Simulation summary

With r2SCAN meta-GGA, we obtain for Hg5S4Se [Cm] a density of 7.526 g/cm³, a mean distance to the nearest neighbour of 2.574 Å, a lattice constant a of 14.03 Å, a lattice constant b of 4.227 Å, a lattice constant c of 10.36 Å and a β of the conventional cell of 119.6 °.